Computed values

Formula  Space group  Theory  Result
Al2Te2S  No. 9  the study of doping limits (r²SCAN+rVV10, against HSE06's band edges)  p-type Fermi level limit above Ev 0.65 eV
LiAlSiTe4  No. 82  the study of doping limits (r²SCAN+rVV10, against HSE06's band edges)  p-type Fermi level limit above Ev 0.58 eV; n-type doping limit below the conduction band minimum 0.57 eV; min(n-type doping limit below CBM, p-type doping limit above VBM) 0.57 eV
GeSi7  No. 186  the study of doping limits (r²SCAN, against HSE06's band edges)  p-type Fermi level limit above Ev -1.35 eV; n-type doping limit below the conduction band minimum -1.28 eV
In2GaAs3  P3m1  the study of doping limits (r²SCAN, against HSE06's band edges)  p-type Fermi level limit above Ev -0.66 eV; n-type doping limit below the conduction band minimum -1.09 eV
W2Te2SeS  No. 14  the study of doping limits (r²SCAN+rVV10, against HSE06's band edges)  p-type Fermi level limit above Ev -1.44 eV; n-type doping limit below the conduction band minimum -0.86 eV
CdSiN2  No. 122  the study of doping limits (r²SCAN, against HSE06's band edges)  p-type Fermi level limit above Ev 0.32 eV; n-type doping limit below the conduction band minimum -0.04 eV; higher of the two doping limits, each measured into the gap from its band edge 0.32 eV
B25C6N25  No. 44  the study of doping limits (r²SCAN+rVV10, against HSE06's band edges)  p-type Fermi level limit above Ev -1.02 eV; n-type doping limit below the conduction band minimum -0.42 eV
InAlP2  Pna21  the study of doping limits (r²SCAN, against HSE06's band edges)  p-type Fermi level limit above Ev -0.35 eV; n-type doping limit below the conduction band minimum -0.14 eV; higher of the two doping limits, each measured into the gap from its band edge -0.14 eV